HSE06, with the vacuum from r²SCAN+rVV10 predicts that the (001) surface of Hg3Ga2Sn6I14Br2Cl8 (space group P-1) has a HSE06 electron affinity of the most stable surface of 5.33 eV.